DFT results

CuCdAuSiTe4 (I-4, No. 82), temperature: 300 by Boltzmann equation in PBEsol → average phonon linewidth-to-frequency ratio at 300 K from the Boltzmann transport equation with PBEsol 4.12 %, interband tunnelling share of κ_lat at 300 K (Boltzmann equation, PBEsol functional) 8.16 %